Calculated properties

Task: estimate the PET-OMAD-S (machine-learned potential) result for BiSnCu (#216) (at 4.5 GPa).
Answer: wavenumber of the lowest-lying optical phonon at the Brillouin zone centre (negative if imaginary) 104.1 1/cm

Q: What does r2SCAN give for IrMnHf2 (#139)?
A: The unit-cell edge length a is 4.534 Å, the cell parameter along the c axis is 6.411 Å, the density is 15.22 g/cm³, the mean nearest-neighbour distance is 2.776 Å and the average distance between Ir and its 8 nearest neighbours is 2.776 Å.

Task: estimate the r²SCAN0 result for Al3As2Sb (#156).
Answer: computed lowest direct bandgap 2.426 eV

Task: estimate the PBEsol result for Al4GaPAs4 (#44) (at 6 GPa).
Answer: mean atomic volume 20.8 Å³ per atom